Calculations on a complex of gallium on a lattice site and zinc on a lattice site in Si (charge 0, spin 1/2, about Cs symmetry, nucleus: Si with 1 Zn at 2.32 Å and 3 Si at 2.33 to 2.36 Å, 4.06 Å from the atom with the most spin) with HSE (remark: probably depends on the cell's size; rough, as it's sensitive to the k-mesh; the isotropic part lacks core polarization) yield a weakest principal silicon-29 hyperfine coupling of 11.3 MHz, a ²⁹Si hyperfine parameter A2 (principal values ordered by magnitude) of 14.5 MHz and a ²⁹Si HF tensor principal value Aii (largest in magnitude) of 16.7 MHz.
With HSE, we obtain for a complex of aluminum replacing silicon and a carbon vacancy in 4H-SiC (4H polytype, charge -2, spin 1/2, on the hexagonal site of Si and the quasi-cubic site of C, about Cs symmetry, nucleus: Si with 3 C at 1.90 to 1.94 Å, with the most spin, mean of 2 alike) (remark: the isotropic part lacks core polarization) a weakest principal silicon-29 hyperfine coupling of -313 MHz, a ²⁹Si hyperfine parameter A2 (principal values ordered by magnitude) of -319 MHz and a ²⁹Si HF tensor principal value Aii (largest in magnitude) of -408 MHz.
With HSE, we obtain for a complex of the hydrogen interstitial and interstitial oxygen in quartz (SiO2) [P3221, #154] (charge 0, spin 1/2, about C1 symmetry, nucleus: Si with 4 O at 1.60 to 1.64 Å, 2.68 Å from the atom with the most spin) (remark: the isotropic part lacks core polarization) a weakest principal silicon-29 hyperfine coupling of 4.39 MHz, a ²⁹Si hyperfine parameter A2 (principal values ordered by magnitude) of 6.52 MHz and a ²⁹Si HF tensor principal value Aii (largest in magnitude) of 6.89 MHz.
With HSE, we obtain for the tantalum interstitial in β-Si3N4 (charge 0, spin 1/2, about S6 symmetry, nucleus: Si with 4 N at 1.73 to 1.74 Å, 5.76 Å from the atom with the most spin, mean of 6 alike) (remark: the isotropic part lacks core polarization) a weakest principal silicon-29 hyperfine coupling of 0.41 MHz, a ²⁹Si hyperfine parameter A2 (principal values ordered by magnitude) of 0.68 MHz and a ²⁹Si HF tensor principal value Aii (largest in magnitude) of 0.71 MHz.
Calculations on copper replacing silicon in sinoite (Si2N2O) (charge -2, spin 1/2, about C1 symmetry, nucleus: Si with 1 O at 1.64 Å and 3 N at 1.65 to 1.74 Å, 2.93 Å from the atom with the most spin) with HSE (remark: the isotropic part lacks core polarization) yield a weakest principal silicon-29 hyperfine coupling of 4.12 MHz, a ²⁹Si hyperfine parameter A2 (principal values ordered by magnitude) of 4.33 MHz and a ²⁹Si HF tensor principal value Aii (largest in magnitude) of 5.74 MHz.